DFT results

Crystal	System	Method	Remark	Result
a shorted capacitor of polar (Pca21) HfO2 (001) between Zr-ended ZrN(111) electrodes	8 cation planes thick, rock-salt ZrN strained to fit the film, abrupt single-domain model, polarization counted from cubic fluorite	RPBE on r2SCAN+rVV10 geometries	the same calculation in r2SCAN+rVV10 missed its lab check; the electrode is strained by up to 6.9%; includes any change in the interface's bonding	change in the electron barrier on polarization switching (pointing away from the electrode minus toward it) 0.43 eV
the reaction Ru(acac)3* → Ru(acac)2* + acac* on Ru(0001) precovered with 5.0 CH3 per nm²	1.59 nm² cell, acac: acetylacetonate	RPBE//rev-vdW-DF2	the barrier may be too high, as the path starts above the reactants' lowest state; a lower path may have been missed; the reactant is unbound in this method, so this means little	activation barrier from the adsorbed reactant 1.92 eV
a-HfO2 with an areal OH density of 6.7 nm⁻²	recoil ejection of Hf(OH) from the surface, outward normal recoil of the entire Hf(OH) group, E = 14.71 eV (6 Hf-O bonds to the substrate, Hf depth 2.22 Å from the topmost atom), 1.19 nm² lateral cell, 0 K, 1 trajectory, ejected fragment = kicked atoms + ligands carried along − any that split off	r2SCAN molecular dynamics	may be off, as the trajectory didn't conserve energy well; a learned potential made the glass	force pulling the departing fragment back (at 14.8 fs) 5.57 eV/Å; force pulling the departing fragment back (at 28.3 fs) 5.10 eV/Å; force pulling the departing fragment back (at 46.3 fs) 4.29 eV/Å; force pulling the departing fragment back (at 64.3 fs) -0.54 eV/Å; force pulling the departing fragment back (at 85.3 fs) 6.62 eV/Å; force pulling the departing fragment back (at 112.3 fs) 2.06 eV/Å
Ca-substituted polar orthorhombic HfO2 with Ca on 3.12% of cation sites, having compensating vacancies on 1.56% and uncompensated vacancies on 1.56% of its O sites	unstressed, one Hf31CaO62 special quasi-random structure, single-domain, long axis labelled 1, positive 3 along the polarization relative to the fluorite parent phase	r2SCAN+rVV10	not checked against measurements	elastic constant C44 92 GPa; elastic constant C55 89 GPa; elastic constant C66 126 GPa